According to HSE06 hybrid DFT, the (N$_\text{O}$ + Li$_\text{Zn}$) complex in indium gallium zinc oxide (InGaZnO$_{4}$) [P2/m, #10] (Ga and Zn ordered in rows, charge +3, spin 1/2, on the O site with 2 Ga and 2 Zn at a mean 1.99 Å, about C1 symmetry, nucleus: Li with 2 O at 1.74 to 1.80 Å, 1 N at 1.86 Å and 1 Ga at 2.59 Å, part of the defect, 1.86 Å from the atom with the most spin) has an isotropic ⁷Li hyperfine coupling a of 23.2 MHz, an axial ⁷Li hyperfine coupling b (A∥ = a + 2b) of 4.66 MHz, a quadrupole coupling eQVzz/h of ⁷Li of -0.35 MHz, a field-gradient asymmetry η of 0.57, a net spin on the atom (in its Voronoi cell) of 0.026 electrons and a net s spin on the atom (in its PAW sphere) of 0.003 electrons.
At the r2SCAN on HSE06 geometries level, Li on Zn's site next to a vacancy of Zn in wurtzite ZnO [P63mc] (charge -2, spin 1/2, about C1 symmetry, nucleus: Li with 4 O at 1.92 to 1.98 Å, part of the defect, 1.98 Å from the atom with the most spin) shows an isotropic ⁷Li hyperfine coupling a of -3.26 MHz, an axial ⁷Li hyperfine coupling b (A∥ = a + 2b) of 2.53 MHz, a quadrupole coupling eQVzz/h of ⁷Li of -0.11 MHz and a net spin on the atom (in its Voronoi cell) of -0.004 electrons.
According to HSE06 hybrid DFT, the Li$_\text{In}$ defect in bixbyite diindium trioxide (charge -1, spin 1/2, on the In site with 6 O at a mean 2.19 Å, about C1 symmetry, nucleus: Li with 3 O at 1.92 to 2.33 Å, part of the defect, 2.78 Å from the atom with the most spin) (remark: this charge is never the stable one) has an isotropic ⁷Li hyperfine coupling a of -1.76 MHz, an axial ⁷Li hyperfine coupling b (A∥ = a + 2b) of 1.37 MHz, a quadrupole coupling eQVzz/h of ⁷Li of -0.14 MHz and a net spin on the atom (in its Voronoi cell) of -0.001 electrons.
According to PBEsol on HSE06 geometries, the Li$_\text{Hf}$ defect in m-hafnium(IV) oxide (charge -2, spin 1/2, about C1 symmetry, nucleus: Li with 5 O at 1.93 to 2.27 Å, part of the defect, 2.18 Å from the atom with the most spin) (remark: this charge is never the stable one) has an isotropic ⁷Li hyperfine coupling a of -1.55 MHz, an axial ⁷Li hyperfine coupling b (A∥ = a + 2b) of 1.47 MHz, a quadrupole coupling eQVzz/h of ⁷Li of -0.08 MHz and a net spin on the atom (in its Voronoi cell) of -0.003 electrons.